DFT results

* bare Mo(110), surface Mo atom (bonded to 10 Mo, and to 2 C and Ru of the adsorbate; 0.1 Å below the adsorbate-free surface's top heavy atom) beside the adsorbed product of the step Ru(dmbd)(CO)3 → Ru(dmbd)(CO)2* + CO* (dmbd = 2,3-dimethylbutadiene), coverage 0.89 per nm²: r2SCAN+rVV10 (remark: the product may have lower forms) minimum bond distance r_min(Mo–Mo) 2.62 Å, longest Mo-Mo bond distance 3.20 Å, distance from Mo to the nearest C atom of the adsorbate 2.17 Å, distance from Mo to its farthest bonded C neighbour in the adsorbate 2.18 Å, length of the Mo-Ru bond to the adsorbed species 2.71 Å